r²SCAN+rVV10 predicts that the band of the O-H stretch of OH bonded to Hf and Si (one mode per cell) at the reacting site before the step Hf-O-H* + Ti(OMe)4 → Hf-O-Ti(OMe)3* + MeOH (earlier: HfCl4 binds at O-H and loses Cl as HCl, then H2O replaces the grafted group's Cl with OH, releasing HCl (three times)) on hydroxylated (101) face of α-cristobalite SiO₂ with 4.9 OH nm⁻² present as single silanols (cell area 1.6 nm²) (remark: such values missed their lab check in r2SCAN+rVV10) has a harmonic wavenumber of 3693 1/cm, a fundamental frequency in the Morse oscillator model of 3501 1/cm and a harmonic vibrational frequency upon H-to-D isotopic substitution of 2688 1/cm.